Calculated properties

a-Si3N4 surface bearing 4.3 NH2 groups and 4.3 NH groups per nm², dichlorodimethylsilane adsorbed, 1.16 nm² cell; rev-vdW-DF2//r2SCAN+rVV10 (remark: not checked against measurements; one patch of a glass that a learned potential made; the slab has a lower form); molecular adsorption energy (negative if bound) -0.52 eV
clean copper (111) surface, MoO2Cl2 adsorbed on a full inhibitor layer of 3-hexyne (bound by hexyne → C6H9* + ½ H2; 2.7 per nm²), less one molecule per cell,, 1.48 nm² cell; rev-vdW-DF2//r2SCAN+rVV10 (remark: not checked against measurements); molecular adsorption energy (negative if bound) -1.18 eV
clean tungsten (110) surface, pentakis(dimethylamido)tantalum adsorbed on a full inhibitor layer of butanethiol (bound by BuSH → C4H9* + S* + ½ H2; 2.7 per nm²), less one molecule per cell,, 1.48 nm² cell; rev-vdW-DF2//r2SCAN+rVV10 (remark: not checked against measurements; the inhibitors move aside, over an unknown barrier); molecular adsorption energy (negative if bound) -1.09 eV
bare Ru(0001), tricarbonyl(2,3-dimethylbutadiene)ruthenium adsorbed on a full inhibitor layer of butylphosphonic acid (bound by BuPO3H2 → PC4H10O3* + ½ H2; 5.7 per nm²), less one molecule per cell,, 1.57 nm² cell; r2SCAN+rVV10 (remark: not checked against measurements; the reference layer relaxed to a lower form); molecular adsorption energy (negative if bound) -0.45 eV
TiN (100), bare, MoCl5 adsorbed on a full inhibitor layer of 1,2,4-triazole (bound by triazole → C2H2N3* + ½ H2; 5.6 per nm²), less one molecule per cell,, 1.78 nm² cell; r2SCAN+rVV10 (remark: not checked against measurements); molecular adsorption energy (negative if bound) -1.52 eV
amorphous TiO2 with 4.1 OH per 100 Å² of surface, tricarbonyl(trimethylenemethane)ruthenium adsorbed on a full inhibitor layer of butylphosphonic acid (bound by BuPO3H2 + OH* → PC4H10O3* + H2O; 3.4 per nm²), 1.46 nm² cell; r2SCAN+rVV10 (remark: not checked against measurements; one patch of a glass that a learned potential made); molecular adsorption energy (negative if bound) -0.73 eV
amorphous SiO2 with 4.1 OH per 100 Å² of surface, tricarbonyl(cycloheptatriene)molybdenum adsorbed on a full inhibitor layer of acetic acid (bound by AcOH + OH* → C2H3O2* + H2O; 3.4 per nm²), less one molecule per cell,, 1.45 nm² cell; r2SCAN+rVV10 (remark: not checked against measurements; one patch of a glass that a learned potential made; the slab has a lower form); molecular adsorption energy (negative if bound) -0.78 eV
clean molybdenum (110) surface, tricarbonyl(trimethylenemethane)ruthenium adsorbed, 1.12 nm² cell; rev-vdW-DF2//r2SCAN+rVV10 (remark: this method missed its lab check on desorption; the adsorbed molecule has a nearly broken bond); molecular adsorption energy (negative if bound) -5.14 eV
amorphous Ta2O5 with 4.7 OH per 100 Å² of surface, tetraisopropoxohafnium adsorbed, 1.27 nm² cell; rev-vdW-DF2//r2SCAN+rVV10 (remark: not checked against measurements; one patch of a glass that a learned potential made; the adsorbed molecule has a nearly broken bond; the slab has a lower form); molecular adsorption energy (negative if bound) -2.37 eV
amorphous Al2O3 with 7.2 OH per 100 Å² of surface, CF3COOH adsorbed, 1.11 nm² cell; r2SCAN+rVV10 (remark: not checked against measurements; one patch of a glass that a learned potential made; the slab has a lower form); molecular adsorption energy (negative if bound) -1.40 eV
amorphous HfO2 with 6.7 OH per 100 Å² of surface, dimethylbis(methylcyclopentadienyl)hafnium adsorbed on a full inhibitor layer of (dimethylamino)trimethylsilane (bound by SiMe3(NMe2) + H* → SiC3H9* + C2H7N; 2.5 per nm²), less one molecule per cell,, 1.19 nm² cell; rev-vdW-DF2//r2SCAN+rVV10 (remark: not checked against measurements; one patch of a glass that a learned potential made); molecular adsorption energy (negative if bound) -0.89 eV